DFT results

Q: What does transition-state theory on HSE06-D3(BJ)//r²SCAN+rVV10 give for the reaction Ru(PhEt)(Et-chd·H)* + H2 → Ru(Et-chd·H)(H2)* + PhEt on a-SiO2 surface terminated by OH (4.1 nm⁻²), with Ru(PhEt)(Et-chd) anchored through Ru to the O of a surface O-H group whose H has moved to the Et-chd ligand (1.45 nm² periodic slab, gas held at 10 Pa) (remark: not checked against measurements; a lower path may exist; from a constrained structure, not a true saddle; one patch of a glass that a learned potential made; the precursor's own reaction is doubtful; the slab has a lower form; with estimated vibrations)?
A: The base-10 logarithm of the unimolecular rate constant from the adsorbed state in s⁻¹ at 250 °C is -6.8.

Q: What does transition-state theory on rev-vdW-DF2//r²SCAN+rVV10 give for the reaction AlMe2(OiPr) → AlC4H10O* + CH3* (AlMe2(OiPr) = isopropoxodimethylaluminium) at a full inhibitor layer of acetylacetone (enol) (bound by Hacac → C5H7O2* + ½ H2; 2.7 per nm²) on bare W(110) surface (1.48 nm² periodic slab, gas held at 10 Pa) (remark: not checked against measurements; from a constrained structure, not a true saddle; with estimated vibrations)?
A: The base-10 logarithm of the unimolecular rate constant from the adsorbed state in s⁻¹ at 250 °C is -7.0.

Task: estimate the transition-state theory on rev-vdW-DF2//r²SCAN+rVV10 result for the reaction C3H9Si* + H2O → C3H10OSi + H* at a full inhibitor layer of chlorotrimethylsilane (bound by SiMe3Cl + H* → SiC3H9* + HCl; 2.5 per nm²) on amorphous HfO2 with 6.7×10¹⁴ OH/cm² (1.19 nm² periodic slab, gas held at 10 Pa) (remark: r2SCAN+rVV10 missed its lab check on layers' densities and losses; one patch of a glass that a learned potential made; with estimated vibrations).
Answer: base-10 logarithm of the unimolecular rate constant from the adsorbed state in s⁻¹ at 250 °C -6.7

Task: estimate the transition-state theory on HSE06-D3(BJ)//r²SCAN+rVV10 result for the reaction [C2H3O2]* + Ru(C6H6)(chd) → [C2H3O2]Ru(C6H6)* + chd (Ru(C6H6)(chd) = (benzene)(1,3-cyclohexadiene)ruthenium) at a full inhibitor layer of acetic acid (bound by AcOH + NH2* → C2H3O2* + NH3; 4.3 per nm²), less one molecule per cell, on amorphous Si3N4 with 4.3 NH2 and 4.3 NH per nm² (1.16 nm² cell, gas at 10 Pa) (remark: not checked against measurements; from a constrained structure, not a true saddle; its edge-sharing tetrahedra may be unusually reactive; one patch of a glass that a learned potential made; the slab has a lower form; the true top may be higher; with estimated vibrations).
Answer: base-10 logarithm of the unimolecular rate constant from the adsorbed state in s⁻¹ at 250 °C -15.9

Q: What does transition-state theory on optB88-vdW//r²SCAN+rVV10 give for the reaction [C4H10O3P]* + Ru(dmbd)(CO)3 → [C4H10O3P]Ru(dmbd)(CO)2* + CO (Ru(dmbd)(CO)3 = tricarbonyl(2,3-dimethylbutadiene)ruthenium) at a full inhibitor layer of butylphosphonic acid (bound by BuPO3H2 → PC4H10O3* + ½ H2; 5.4 per nm²), less one molecule per cell, on bare Cu(111) (1.48 nm² cell, gas at 10 Pa) (remark: not checked against measurements; from a constrained structure, not a true saddle; the reference layer relaxed to a lower form; with estimated vibrations)?
A: The base-10 logarithm of the unimolecular rate constant from the adsorbed state in s⁻¹ at 250 °C is -20.8.

Q: What does transition-state theory on rev-vdW-DF2//r²SCAN+rVV10 give for the reaction [CH3O3S]* + MoO2Cl2 → Cl* + [CH3O3S]MoO2Cl at a full inhibitor layer of methanesulfonic acid (bound by MeSO3H + OH* → CH3SO3* + H2O; 3.6 per nm²), less one molecule per cell, on amorphous Al2O3 with 7.2×10¹⁴ OH/cm² (1.11 nm² periodic slab, gas held at 10 Pa) (remark: not checked against measurements; one patch of a glass that a learned potential made; the slab has a lower form; with estimated vibrations)?
A: The base-10 logarithm of the unimolecular rate constant from the adsorbed state in s⁻¹ at 400 °C is 0.4.

Task: estimate the transition-state theory on rev-vdW-DF2//r²SCAN+rVV10 result for the reaction [C2H3O2]* + Ru(EtCp)2 → EtCp* + [C2H3O2]Ru(EtCp)* (Ru(EtCp)2 = bis(ethylcyclopentadienyl)ruthenium) at a full inhibitor layer of acetic acid (bound by AcOH → C2H3O2* + ½ H2; 7.6 per nm²), less one molecule per cell, on bare Ru(0001) surface (1.57 nm² periodic slab, gas held at 10 Pa) (remark: not checked against measurements; from a constrained structure, not a true saddle; with estimated vibrations).
Answer: base-10 logarithm of the unimolecular rate constant from the adsorbed state in s⁻¹ at 250 °C -31.5

Task: estimate the transition-state theory on rev-vdW-DF2//r²SCAN+rVV10 result for the reaction O-H* + HfCpCl3 → O-Hf(C5H5)Cl2* + HCl (HfCpCl3 = trichloro(cyclopentadienyl)hafnium) on hydroxylated monoclinic ZrO2(-111), with 4.5 bridging OH per nm² (1.33 nm² cell, gas at 10 Pa) (remark: this method missed its lab check on sticking probabilities; a higher saddle may lie on the way; an unconfirmed saddle; an upper limit; includes a rearrangement of the surface; with estimated vibrations).
Answer: base-10 logarithm of the unimolecular rate constant from the adsorbed state in s⁻¹ at 250 °C -1.1

Q: What does transition-state theory on rev-vdW-DF2//r²SCAN+rVV10 give for the reaction MoOCl4 → MoOCl3* + Cl* on a-WO3 surface (4.1 OH nm⁻²) representing the native oxide of tungsten (1.46 nm² periodic slab, gas held at 10 Pa) (remark: this method missed its lab check on sticking probabilities; one patch of a glass that a learned potential made; with estimated vibrations)?
A: The base-10 logarithm of the unimolecular rate constant from the adsorbed state in s⁻¹ at 250 °C is 6.2.

Q: What does transition-state theory on rev-vdW-DF2//r²SCAN+rVV10 give for the reaction H2 → H* + H* (on the surface's metal atoms) on Mo(110) with a (2×1) overlayer of 0.5 ML O in threefold hollow sites (1.12 nm² periodic slab, gas held at 10 Pa) (remark: r2SCAN+rVV10 missed its lab check on barriers)?
A: The base-10 logarithm of the unimolecular rate constant from the adsorbed state in s⁻¹ at 250 °C is 13.0, the lg(k_rev/s⁻¹), T = 250 °C is 5.9 and the log10 of the probability of reaction per gas-surface collision at 250 °C is -2.5.

Task: estimate the transition-state theory on rev-vdW-DF2//r²SCAN+rVV10 result for the reaction AlMe2(OiPr) → AlMe2* + OiPr* (AlMe2(OiPr) = isopropoxodimethylaluminium) on bare TiN(100) slab (1.16 nm² periodic slab, gas held at 10 Pa) (remark: this method missed its lab check on sticking probabilities; with estimated vibrations).
Answer: base-10 logarithm of the unimolecular rate constant from the adsorbed state in s⁻¹ at 250 °C -6.4

Task: estimate the transition-state theory on optB88-vdW//r²SCAN+rVV10 result for the reaction O-H* + GeCl4 → O-GeCl3* + HCl on amorphous Si2N2O substrate exposing 1.7 NH2, 3.4 OH and 3.4 NH sites per square nanometer (1.18 nm² periodic slab, gas held at 10 Pa) (remark: r2SCAN+rVV10 missed its lab check on sticking probabilities; includes a surface proton's move; its edge-sharing tetrahedra may be unusually reactive; one patch of a glass that a learned potential made; the slab has a lower form; with estimated vibrations).
Answer: base-10 logarithm of the unimolecular rate constant from the adsorbed state in s⁻¹ at 250 °C 6.4

Task: estimate the transition-state theory on HSE06-D3(BJ)//r²SCAN+rVV10 result for the reaction HfCl4 → HfCl4* (between the inhibitors) at a full inhibitor layer of aniline (bound by aniline + OH* → C6H6N* + H2O; 3.6 per nm²) on wurtzite CoO(0001) with 5.7 bridging OH per nm² (a model of cobalt's native oxide) (1.40 nm² cell, gas at 10 Pa) (remark: not checked against measurements; a lower path may exist; from a constrained structure, not a true saddle; the top may be a constrained point on the way into the layer; with estimated vibrations).
Answer: base-10 logarithm of the unimolecular rate constant from the adsorbed state in s⁻¹ at 250 °C -4.8

Task: estimate the transition-state theory on HSE06-D3(BJ)//r²SCAN+rVV10 result for the reaction [C2H5O]* + Ru(EtCp)2 → EtCp* + [C2H5O]Ru(EtCp) (Ru(EtCp)2 = bis(ethylcyclopentadienyl)ruthenium) at a full inhibitor layer of ethanol (bound by EtOH + OH* → C2H5O* + H2O; 4.1 per nm²), less one molecule per cell, on amorphous TiO2 with 4.1×10¹⁴ OH/cm² (1.46 nm² periodic slab, gas held at 10 Pa) (remark: not checked against measurements; from a constrained structure, not a true saddle; one patch of a glass that a learned potential made; the constraint may raise the top; the products lie above the transition state; with estimated vibrations).
Answer: base-10 logarithm of the unimolecular rate constant from the adsorbed state in s⁻¹ at 250 °C -14.7

Q: What does transition-state theory on optB88-vdW//r²SCAN+rVV10 give for the reaction Hf(NMe2)4 → Hf(NMe2)3* + NMe2* (Hf(NMe2)4 = tetrakis(dimethylamido)hafnium) at a full inhibitor layer of ethanol (bound by EtOH + OH* → C2H5O* + H2O; 3.4 per nm²), less one molecule per cell, on amorphous MoO3 with 4.1 OH per nm² (a model of molybdenum's native oxide) (1.46 nm² cell, gas at 10 Pa) (remark: not checked against measurements; a structure isn't fully relaxed; from a constrained structure, not a true saddle; one patch of a glass that a learned potential made; with estimated vibrations)?
A: The base-10 logarithm of the unimolecular rate constant from the adsorbed state in s⁻¹ at 250 °C is 6.8.

Q: What does transition-state theory on ωB97M-V//r²SCAN+rVV10 give for the reaction Ru(acac)2(CO)2 → Ru(acac)2(CO)* + CO (Ru(acac)2(CO)2 = bis(acetylacetonato)dicarbonylruthenium) on AlN(0001), with NH2 on three in four of the top Al atoms and NH3 on the rest (1.00 nm² cell, gas at 10 Pa) (remark: r2SCAN+rVV10 missed its lab check on sticking probabilities; crowded by its periodic images; the polar slab has an unscreened field; with estimated vibrations)?
A: The base-10 logarithm of the unimolecular rate constant from the adsorbed state in s⁻¹ at 250 °C is -5.2.

Q: What does transition-state theory on optB88-vdW//r²SCAN+rVV10 give for the reaction MoCl5 → MoCl4* + Cl* at a full inhibitor layer of acetic acid (bound by AcOH + OH* → C2H3O2* + H2O; 3.9 per nm²) on amorphous Ta2O5 with 4.7×10¹⁴ OH/cm² (1.27 nm² periodic slab, gas held at 10 Pa) (remark: not checked against measurements; a lower path may exist; from a constrained structure, not a true saddle; one patch of a glass that a learned potential made; the reference layer relaxed to a lower form; the slab has a lower form; the top may be a constrained point on the way into the layer; with estimated vibrations)?
A: The base-10 logarithm of the unimolecular rate constant from the adsorbed state in s⁻¹ at 400 °C is 2.9.